* CdSbSe2Cl (No. 12): DFT-LDA (remark: doubtful: it includes the strain energy of another functional's geometry) formation energy -0.56 eV/atom
* BaPt3Cu2 intermetallic (No. 191), +2.4% uniaxial strain parallel to [0001]: GGA-PBEsol density of states within about 0.2 eV of the Fermi level 0.448 states/eV per atom, energy relative to the unstrained cell 4.930 meV/atom, uniaxial stress, positive in tension 4.514 GPa
* Al7Sb5As2 (R3m), at 3 GPa: MACE-MPA-0 (machine-learned potential) volume 26.7 Å³/atom
* C14H10P2 (P21/c): r2SCAN+D3(BJ)-ATM formation energy 0.02 eV/atom